At the PBEsol ΔSCF on r2SCAN+rVV10 geometries level, a surface Hf atom (bonded to 5 O, and to O of the adsorbate; 2.4 Å below the adsorbate-free surface's top heavy atom) beside intact adsorbed CF3COOH on amorphous HfO2 with 6.7 OH per nm² (coverage 0.84 per nm²) (remark: its lab check passed, but had no case like this; one small patch, and a learned potential made the glass; its calibration, in a metal, may not carry over; at best metastable, as a reacted form is lower; a bond of the surface opens; less sure for a transition metal in a compound) shows a Hf 4f7/2 BE (vs. E_vac of the adsorbate-free surface, one-point calibration to experiment) of 20.46 eV.
At the PBEsol ΔSCF on r2SCAN+rVV10 geometries level, a Hf atom (in C12H29HfO4; bonded to 4 O, and to 2 O of the surface) of reacted Hf(OiPr)4 (turned into C12H29HfO4 (with H from the slab, on O)) on OH-terminated α-cristobalite SiO2(101) bearing 4.9 single Si–OH groups per square nanometer (0.61 nm⁻² coverage) (remark: its lab check passed, but had no case like this; its calibration, in a metal, may not carry over; other products may be lower; less sure for a transition metal in a compound) shows a Hf 4f7/2 BE (vs. E_vac of the adsorbate-free surface, one-point calibration to experiment) of 21.07 eV.
According to PBEsol ΔSCF on r2SCAN+rVV10 geometries, a Hf atom (in C6H18HfN3; bonded to 3 N, and to 2 N of the surface) of the adsorbed product of the step N-H* + Hf(NMe2)4 → N-Hf(NMe2)3* + HNMe2 on a-Si3N4 with 4.3 NH2/nm² and 4.3 NH/nm² (0.86 nm⁻² coverage) (remark: its lab check passed, but had no case like this; one small patch, and a learned potential made the glass; the surface is metastable, as it has a lower form; its calibration, in a metal, may not carry over; the product may have lower forms; less sure for a transition metal in a compound) has a Hf 4f7/2 BE (vs. E_vac of the adsorbate-free surface, one-point calibration to experiment) of 19.43 eV.